DFT results

transition-state theory on optB88-vdW//r2SCAN+rVV10 gives TiCl4 adsorbed on a full inhibitor layer of bis(dimethylamino)dimethylsilane (bound by SiMe2(NMe2)2 → SiC4H12N* + C2H6N*; 1.1 per nm²), less one molecule per cell, on TiN(100) (clean surface) (supercell area 1.78 nm², p_gas = 10 Pa) (remark: not checked against measurements; its electronic state is in doubt; with estimated vibrations) a lg θeq for molecular adsorption at 250 °C, with no reactions considered of 0.0.
DFT-r2SCAN gives an O atom (bonded to 3 In and 1 Zn; 3.09 Å from the defect) at interstitial H (charge +1; as a hydroxyl; nearest metals Ga at 2.3 Å, Ga at 2.4 Å, Ga at 2.6 Å, Zn at 2.7 Å and In at 2.7 Å) in amorphous phase of In-Ga-Zn-O with 2:2:1 cation stoichiometry (remark: not checked against measurements; a learned potential made the glass; without the cell's charged background, about 0.2 eV higher per unit of positive charge; with the core hole its sign may differ) a ΔEB(O 1s, initial state) with respect to the pristine-film O average of -0.60 eV and an initial-state contribution to the O 1s binding energy shift, referenced to the same atom with no defect present of 0.02 eV.
r2SCAN + transition-state theory with r2SCAN vibrations predicts that CuAl (C2/m) (off-stoichiometric, +0.2 at.% Al, cell angle beta = 125 deg) (remark: this method missed its lab check on diffusion in compounds; leaves out a mechanism that could be faster; a lower path may exist) has a diffusion activation energy Q of Al along [010] for net transport, not tracer diffusion, at 300 °C of 1.57 eV, a log10 of the mass-transport (non-tracer) diffusion coefficient of Al along the b axis in cm²/s at 100 °C of -23.6, a log10 of the mass-transport (non-tracer) diffusion coefficient of Al along the b axis in cm²/s at 300 °C of -16.1, a log10 of the mass-transport (non-tracer) diffusion coefficient of Al along the b axis in cm²/s at 400 °C of -14.1, a D0 of Al for net transport (not tracer), ∥ b of 0.005 cm²/s and a b-axis diffusion activation volume of Al for net transport, not tracer diffusion of -0.20 atomic volumes.
RPBE//rev-vdW-DF2 predicts that the elementary step *AlH2(N(CH3)3) → *AlH2 + *N(CH3)3 on the (0001) surface of cobalt (remark: only an estimate, as no saddle converged; a reactant or product has no intact minimum; further bonds break past the saddle) has an activation energy from the adsorbed reactant of 1.74 eV.
HSE06 on r2SCAN geometries predicts that Ge (Fd-3m) doped with 1.56 at.% substitutional P (6.8×10²⁰ cm⁻³) (periodically doped with neutral impurities, r2SCAN cell parameters from before doping, excluding SOC, CB edge read at the L point) (remark: this method missed its lab check; the sampled k-points may miss some valleys) has an EF relative to the VB edge of 1.063 eV, a blue shift of the absorption edge of 0.389 eV, an electron optical mass of 0.172 mₑ and a bare plasma frequency ωp of 2.34 eV.
B2GP-PLYP-D3(BJ)//ωB97X-D3(BJ) gives the gas-phase dissociative ionization e⁻ + InMe(acac) → In(acac)⁺ + CH3 + 2 e⁻ (acac: acetylacetonato) (remark: not checked against measurements) a reaction threshold energy from thermochemistry at 0 K of 8.47 eV.
rev-vdW-DF2//r2SCAN+rVV10 predicts that the etch reaction Ru(s) + 2 CO(g) → Ru(CO)2(g) of Ru bulk (P63/mmc) (remark: only r2SCAN+rVV10 has a lab check's verdict) has a ΔE_overall per atom removed of 2.51 eV.
harmonic transition-state theory on RPBE//rev-vdW-DF2 gives the reaction Ir(acac)3* → Ir(CH3C(O)CC(CH3)O)(acac)2* + H* on Ir(111) precovered with 5.0 O per nm² (1.61 nm² cell, acac: acetylacetonate) (remark: may be too fast, as any rise to the separated fragments isn't counted; the reactant is unbound in this method, so this means little) a log₁₀ of the forward rate constant kf (s⁻¹) at 200 °C of 3.9, a log₁₀ of the forward rate constant kf (s⁻¹) at 300 °C of 5.5 and a log₁₀ of the forward rate constant kf (s⁻¹) at 400 °C of 6.6.
PBE0-D3(BJ) gives the gas-phase reaction Sc(thd)3 → Sc(thd)2 + thd (thd: 2,2,6,6-tetramethyl-3,5-heptanedionato) (remark: not checked against measurements; the functionals disagree widely) a bond dissociation enthalpy at 298 K of 467.0 kJ mol⁻¹ and an entropy of reaction at 298 K and 1 bar of 227 J/(mol K).
r2SCAN+rVV10 predicts that SiMe4 adsorbed on Si0.5Ge0.5(100)-(2×1), with one Cl on each dimer atom (non-dissociative adsorption, θ = 0.82 nm⁻²) (remark: not checked against measurements; one random arrangement of the alloy) has an Ead (negative values indicate attraction to the surface) of -0.29 eV.
DD-r2SCAN gives interstitial N (N_i) in β-Ga2O3 (M_tot = 1 μ_B at q = 0, M_tot = 0 μ_B at q = -1, metastable state at q = -1) (remark: the host also self-traps holes; such barriers missed their lab check, and real ones can be far lower) an Eb (Marcus), hole capture, q = -1 of 1.69 eV.
r2SCAN+rVV10 gives lone niobium adatom on suspended monolayer 1H-MoS2 with one Mo vacancy and its entire first S coordination shell of six atoms also vacant (landing site, 74 atoms in the sheet supercell) an absolute HOMO level on the vacuum scale, atom side of -5.83 eV and an ε_LUMO relative to E_vac on the atom's side of -5.59 eV.